## Mg8Al15RuO32 (R-3m)
r2SCAN meta-GGA results
formation energy: -3.14 eV/atom

## AlCdAsSe (Pca2₁)
HSE06+D3 results
formation energy: -0.62 eV/atom